## clean W(110) vs. amorphous SiO2 with 4.1 OH/nm², initial uptake of HfCl4 after the inhibitor butanoic acid (100 Pa; a full layer wherever it stays), 10 Pa precursor partial pressure
transition-state theory on optB88-vdW//r²SCAN+rVV10 (no better than guessing on published processes) results
remark: r2SCAN+rVV10 missed its lab check on sticking probabilities; first steps on ideal surfaces, not a film's selectivity; one patch of a glass that a learned potential made; the limits are for a further step that takes 1 s or no time; the slab has a lower form; this approach missed its lab check on selectivity; uptake on SiO2 is rough; uptake on W(110) is rough
lower limit of log10 of the uptake rate on W(110) over that on SiO2 (150 °C): -8.2
lower limit of log10 of the uptake rate on W(110) over that on SiO2 (250 °C): -10.1
lower limit of log10 of the uptake rate on W(110) over that on SiO2 (350 °C): -7.5
upper limit of log10 of the uptake rate on W(110) over that on SiO2 (150 °C): 0.0
upper limit of log10 of the uptake rate on W(110) over that on SiO2 (250 °C): 8.2
upper limit of log10 of the uptake rate on W(110) over that on SiO2 (350 °C): 7.6

## amorphous oxide of Ga and Zn in the atomic ratio 1:1, Zn atom (bonded to 4 O; 3.96 Å from the defect) at interstitial H (charge -1; as a hydroxyl; nearest metals Zn at 2.3 Å, Ga at 2.3 Å, Ga at 2.5 Å, Ga at 3.2 Å and Zn at 3.3 Å)
DFT (r2SCAN) results
remark: such values missed their lab check; a learned potential made the glass; it may ionize in a larger cell; metals trap two of the electrons, and in HSE06 such forms are almost never as stable as charge +1; includes a lasting rearrangement of the glass
quadrupole coupling C_Q of ⁶⁷Zn: 33.9 MHz
field-gradient asymmetry η: 0.51

## aqueous half-reaction [VO2(OH)2]⁻ + H2O + H⁺ + e⁻ ⇌ [VO(OH)3(H2O)]⁻
ωB97M-V/C-PCM//B3LYP-D4 with no outer waters results
remark: the same calculation in ωB97M-V/SMD missed its lab check
standard reduction potential vs SHE: 0.22 V

## gas-phase dissociative electron attachment e⁻ + Ti(NH2)3(NMe2) → Ti(NH2)2(NMe2)⁻ + NH2
ωB97M-V//ωB97X-D3(BJ) results
remark: not checked against measurements; a ground state's spin is unsure; spin-contaminated
thermochemical threshold energy at 0 K: 3.65 eV